In2GaAl3Sb3As3 in Cm, #8 by r2SCAN -> heat of formation -0.32 eV atom⁻¹
PbCaZrSnO6 in F-43m by SevenNet-0 (machine-learned potential) -> heat of formation -2.28 eV atom⁻¹
CaLuScTe2Se2 in P2/m by PET-OMat-S (machine-learned potential) -> heat of formation -1.60 eV atom⁻¹
Mo3SnSe8, two-dimensional structure by vdW-DF-C09 -> heat of formation -0.32 eV atom⁻¹
cubic ZnIn2S4 by PBEsol -> heat of formation -0.67 eV atom⁻¹
ZnO in P6_3/mmc, #194 by PBE+D3(BJ) -> heat of formation -1.18 eV atom⁻¹; vs observed: ZnO (hexagonal, P63mc): formation enthalpy = -350.5 kJ/mol (298 K)
HfZr5N6 in P-6m2, #187 by PET-OMAD-S (machine-learned potential) -> heat of formation -1.93 eV atom⁻¹
TaSi in Cmmm, #65 by PBE -> heat of formation -0.23 eV atom⁻¹